First-principles data

Formula  Symmetry  Functional  Result
cubic LuPu₂O₄  Fd3̄m  r²SCAN+U  heat of formation -3.3 eV/atom
tetragonal La₂RhAl₇  P4̄m2  DFT (r2SCAN)  ρλ product along the least favorable axis 54.3 ×10⁻¹⁶ Ω m²